At the optB86b-vdW level, AlIn<sub>3</sub>SbAs<sub>3</sub> (R3m) (remark: doubtful: it includes the strain energy of another functional's geometry) shows an E<sub>form</sub> of -0.19 eV per atom. At the PET-OMAD-S (machine-learned potential) level, TaY<sub>3</sub>N<sub>4</sub> (Cmmm) shows an E<sub>form</sub> of -1.75 eV per atom. According to DFT-r2SCAN, Lu<sub>2</sub>BaO<sub>4</sub> (Cmcm) has an E<sub>form</sub> of -3.54 eV per atom. According to DFT-HSE06, W<sub>5</sub>Ta<sub>3</sub> (Im-3m) (remark: doubtful: it includes the strain energy of another functional's geometry) has an E<sub>form</sub> of -0.09 eV per atom. According to PET-MAD-S 1.6 (machine-learned potential), Al<sub>5</sub>In<sub>2</sub>Sb<sub>7</sub> (R3m) has an E<sub>form</sub> of -0.24 eV per atom. According to DFT-PBEsol, ScTaO<sub>4</sub> (scandium orthotantalate) (Cmmm) has an E<sub>form</sub> of -3.21 eV per atom. According to DFT-HSE06, GePtO<sub>4</sub> (P2/m) (remark: doubtful: it includes the strain energy of another functional's geometry) has an E<sub>form</sub> of -1.11 eV per atom. According to DFT-r2SCAN, Al3InP2AsSb (P1) has an E<sub>form</sub> of -0.50 eV per atom. According to DFT-r2SCAN, Mo<sub>3</sub>Ta<sub>2</sub>HfC<sub>6</sub> (P4/mmm) has an E<sub>form</sub> of -0.38 eV per atom. At the OFR2 level, C15 Cr<sub>2</sub>Nb shows an E<sub>form</sub> of 0.00 eV per atom. As measured, it has a formation enthalpy of -5 kcal/mol, or -0.072 eV/atom (298 K). According to SCAN+rVV10, RbNa4AuP2 (R-3m) has an E<sub>form</sub> of -0.55 eV per atom. According to DFT-r2SCAN, Bi<sub>2</sub>Mg (I4<sub>1</sub>22) has an E<sub>form</sub> of -0.11 eV per atom.